First-principles data

[HSE06] Zr2GaC (space group R3m), (11-20) surface, 8.2 Å film: calculated energy band gap = 0.0 eV
[HSE03] monoclinic Hf1 Se2 Te4 Zr2 (space group #8), freestanding sheet, 1 ML: calculated energy band gap = 0.1 eV
[HSE06] tetragonal Nb6MoRu intermetallic (space group #139), (100)-oriented surface, 4.5-Å-thick slab: calculated energy band gap = 0.0 eV
[HSE06] cubic TlCl (thallium chloride) (space group #225), (001)-oriented surface, 12.7-Å-thick slab: calculated energy band gap = 3.9 eV; vs lab value: bulk TlCl (cubic, Pm-3m): band gap 3.2 eV
[LDA] monoclinic SrPbTi6O14 (strontium lead titanium oxide) (space group #6): calculated energy band gap = 1.8 eV
[HSE06] Li2O, (311) film, about 14 Å thick, with Ag for the outermost Li: calculated energy band gap = 2.1 eV
[HISS] NbCoB2 (space group Pnma): calculated energy band gap = 0.0 eV
[OFR2] TiMnFeCo (space group F-43m) (remark: doubtful): calculated energy band gap = 0.0 eV
[r2SCAN+SOC] Nb4N5 (space group I4/m), (110) surface, 14.5 Å film: calculated energy band gap = 0.0 eV
[HISS] Mn2TiSe4 (space group Cm), (010) surface, 5.2 Å film (remark: doubtful: the cells may be in different spin or electronic states, so their differences needn't come from the stated change): calculated energy band gap = 0.9 eV
[PBEsol] orthorhombic TiTaW2 intermetallic (space group #44), (010)-oriented surface, 6.8-Å-thick slab: calculated energy band gap = 0.0 eV
[LDA] PtNi2 (space group C2/m), (100) surface, 15.4 Å film: calculated energy band gap = 0.0 eV
[BLYP] Ga5AlN3As3 (space group P31m): calculated energy band gap = 0.0 eV
[LDA] Sn3S4Se2 (space group C2/m): calculated energy band gap = 0.8 eV
[HSE06] monoclinic Cd2ZnTe3 (cadmium zinc telluride) (space group #9), (010)-oriented surface, 13.5-Å-thick slab: calculated energy band gap = 2.1 eV
[HISS+SOC] triclinic B1 Cd1 Li1 O3 (space group #2), (001)-oriented surface, 5.5-Å-thick slab: calculated energy band gap = 5.3 eV
[PBEsol] orthorhombic ordered Sn0.5Ge2.5C (space group #25): calculated energy band gap = 0.0 eV
[HSE06] monoclinic IrPtGe2 (iridium platinum germanide) (space group #11), (010)-oriented surface, 5.5-Å-thick slab: calculated energy band gap = 0.0 eV
[PBEsol+DMFT] rhombohedral FeCuO3 (iron copper oxide) (space group #148) (remark: not the ground state): calculated energy band gap = 0.0 eV
[PBEsol] Pt, (111) thin film, thickness of about 9 Å, with substitution of the outermost Pt by Ni: calculated energy band gap = 0.0 eV
[vdW-DF] Co2AgCu (space group I4/mmm): calculated energy band gap = 0.0 eV
[HSE06] monoclinic ordered LiAlSe0.5S1.5 (space group #5): calculated energy band gap = 4.4 eV
[LDA] BaAu2InSn intermetallic, (100) thin film, thickness of about 9 Å, with substitution of the outermost Au by Ag: calculated energy band gap = 0.0 eV
[MS0] Mg2SeIBr (space group C2/m): calculated energy band gap = 3.5 eV